First-principles data

| formula | system | theory | remark | result |
|---|---|---|---|---|
| Si(001)-2x1:Cl | reaction SiH4(g) + Cl* → SiH3* + HCl(g) (exchange with a surface group; the two bonds swap partners) at a surface Si atom, 2.36 nm² surface cell | rev-vdW-DF2//r2SCAN+rVV10 | not checked against measurements | adsorption energy before reaction (negative if bound) -0.11 eV |
| amorphous SiO2 with 2.1 OSiMe3 and 2.1 OH per nm² | etch step (*O)3Si(OH) + HF(g) → (*O)2SiF(OH) + *OH (HF breaking the Si-O back bond), at the Si that starts bonded to O at 1.60, O at 1.61, O at 1.62 and O at 1.65 Å, whose 1.60 Å bond breaks, 1.45 nm² cell | rev-vdW-DF2//r2SCAN+rVV10 | not checked against measurements; one patch of a glass that a learned potential made; one site of one small amorphous model | reactant adsorption energy (negative if bound) -0.44 eV; energy change on forming the product from the separated reactants 0.55 eV; energy of reaction from isolated reactants to product at the most favorable site sampled -0.61 eV |